First-principles data

* SiCH3* → CH3* + Si* on Mo(110) already carrying 12.5 × 10¹⁴ C adatoms/cm², lateral cell area: 1.12 nm²: RPBE//rev-vdW-DF2 (remark: the surface itself rearranges; the layer rearranges into a lower form than its reference; an adsorbed state may be short-lived; the layer has a lower arrangement that the search missed; the barrier may be too high, as the path starts above the reactants' lowest state; counts from the reactant's rearranged layer; the top may be too high, as its layer is in a higher form than the reactant's; may include a further rebuilding of the surface; the barrier may be too low, as DFT didn't follow the whole path) reverse activation barrier from the separately adsorbed products 2.59 eV